{"formula": "ordered Mg0.5Zn0.5Te", "sg": "Pna21, #33", "xc": "r²SCAN+rVV10", "gap slope with pressure [meV/GPa]": 111, "computed gap slope with log volume [eV]": -4.96, "computed least direct gap slope with log volume [eV]": -4.96, "hydrostatic bulk modulus [GPa]": 44.6}
{"formula": "Ba3In2WO9", "sg": "Immm, #71", "xc": "r²SCAN", "gap slope with pressure [meV/GPa]": -12.5, "computed gap slope with log volume [eV]": 1.77, "computed least direct gap slope with log volume [eV]": 1.70, "hydrostatic bulk modulus [GPa]": 142}